- NaBi, (110) film, about 14 Å thick ({100} on the underlying cubic axes): r2SCAN density of states within about 0.2 eV of the Fermi level 0.430 states/eV per atom
- intermetallic AuAg, (112̄0)-oriented film, about 9 Å thick ({110} on the underlying cubic axes): PBE density of states within about 0.2 eV of the Fermi level 0.340 states/eV per atom
- intermetallic TiNbRu₄Al₂ (#166), (101̄0) face, 3.8 Å film: PBE density of states within about 0.2 eV of the Fermi level 0.953 states/eV per atom
- palladium ditelluride, (101̄0)-oriented film, about 11 Å thick, with Se for the outermost Te: PBEsol density of states within about 0.2 eV of the Fermi level 0.524 states/eV per atom
- WMo (P21/m), (001) surface, 15.4 Å film: PBEsol density of states within about 0.2 eV of the Fermi level 0.655 states/eV per atom
- WSnTe₄ (tungsten tin telluride) (#74), (110) face, 8.4 Å film: r2SCAN density of states within about 0.2 eV of the Fermi level 0.456 states/eV per atom
- niobium carbide (#194), (0001) face, 8.9 Å film: revPBE density of states within about 0.2 eV of the Fermi level 0.415 states/eV per atom
- dimanganese boride (#140), (101) face, 4.8 Å film: BLYP (remark: doubtful) density of states within about 0.2 eV of the Fermi level 1.329 states/eV per atom
- AlIr (R-3m): LDA density of states within about 0.2 eV of the Fermi level 0.513 states/eV per atom, mean Fermi velocity 7.022 10⁵ m/s
- Zr2CS MAX phase (P63/mmc), (11-20) surface, 8.5 Å film: r2SCAN density of states within about 0.2 eV of the Fermi level 0.443 states/eV per atom
- intermetallic PaPt₃ (#194): PBEsol density of states within about 0.2 eV of the Fermi level 0.457 states/eV per atom, shear modulus (Hill average) 66.27 GPa, Young's modulus (Hill average) 181.4 GPa, elastic constant C11 375.9 GPa, elastic constant C12 193.8 GPa, elastic constant C13 159.8 GPa
- VNiP (vanadium nickel phosphide) (#216), (110) face, 5.7 Å film: PBEsol density of states within about 0.2 eV of the Fermi level 0.927 states/eV per atom, spin polarisation near the Fermi level 45.39 %, largest spin moment on one atom 1.400 μB
- HfZrTiN₃ (hafnium zirconium titanium nitride) (#156), (112̄0) face, 6.3 Å film: PBEsol density of states within about 0.2 eV of the Fermi level 0.474 states/eV per atom
- cobalt disilicide, (110)-oriented film, about 11 Å thick: WC density of states within about 0.2 eV of the Fermi level 0.451 states/eV per atom
- 1T-iridium ditelluride: PBE density of states within about 0.2 eV of the Fermi level 0.620 states/eV per atom, mean Fermi velocity 5.258 10⁵ m/s
- α-titanium trichloride: LDA density of states within about 0.2 eV of the Fermi level 0.682 states/eV per atom, spin polarisation near the Fermi level 95.72 %, largest spin moment on one atom 0.840 μB
- rock-salt HfN (Fm-3m), (001) surface, 9.1 Å film: PW91 density of states within about 0.2 eV of the Fermi level 0.457 states/eV per atom
- body-centered cubic molybdenum, (110) face, 8.9 Å film: PBEsol density of states within about 0.2 eV of the Fermi level 0.937 states/eV per atom
- HfTiGeSi3 (C2), (100) surface, 8.6 Å film: PBE (remark: doubtful) density of states within about 0.2 eV of the Fermi level 0.441 states/eV per atom
- full-Heusler Co₂MnSi, (110) face, 5.9 Å film: PBEsol density of states within about 0.2 eV of the Fermi level 0.840 states/eV per atom, spin polarisation near the Fermi level 13.21 %, largest spin moment on one atom 3.206 μB
- intermetallic SnCu, (101̄0)-oriented film, about 7 Å thick, with Bi for the outermost Sn: MS2 (remark: doubtful) density of states within about 0.2 eV of the Fermi level 0.279 states/eV per atom
- HfMo₂Si₆ (hafnium molybdenum silicide) (#21), (001) face, 19.5 Å film: rev-vdW-DF2 density of states within about 0.2 eV of the Fermi level 0.369 states/eV per atom
- PdTa₂S₄Se₂ (#12): PBE+D3(BJ) density of states within about 0.2 eV of the Fermi level 0.181 states/eV per atom
- NiCrO4 (C2/m): PBE+D3(BJ) density of states within about 0.2 eV of the Fermi level 0.435 states/eV per atom, spin polarisation near the Fermi level 95.17 %, largest spin moment on one atom 1.879 μB